{"formula": "2H-SiC", "sg": "P63mc, No. 186", "case": "starting from the wurtzite structure", "xc": "LDA", "remark": "doubtful: it includes the strain energy of another functional's geometry", "energy relative to the P3m1 phase [meV/atom]": 3.76}